DFT results

InGaBi$_{2}$ [P-4m2, No. 115], (001)-oriented surface, 19.2-Å-thick slab; PBEsol; calculated E$_{g}$: 0.00 eV
Ru$_{3}$AlSi$_{2}$ [P-3m1, No. 164]; PBEsol; calculated E$_{g}$: 0.00 eV
Li$_{6}$AsPO$_{8}$ [Pm, No. 6]; PBEsol; G$_{Hill}$: 39.30 GPa; isotropic Young's modulus in the Voigt–Reuss–Hill (VRH) scheme: 99.61 GPa; highest zone-center phonon frequency of the computed cell: 996.4 1/cm; ΔH$_{mix}$ relative to Li$_{3}$PO$_{4}$ (Pmn21) and Li$_{3}$AsO$_{4}$ (Pmn21): 2.033 meV/atom; ν$_{VRH}$: 0.267; aggregate compressional wave velocity V$_{P}$: 6.599 km s⁻¹
GaAlAsBi [R3m, No. 160], (11-20)-oriented surface, 8.6-Å-thick slab; PET-OMAD-S (machine-learned potential); surface energy γ: 0.39 J/m2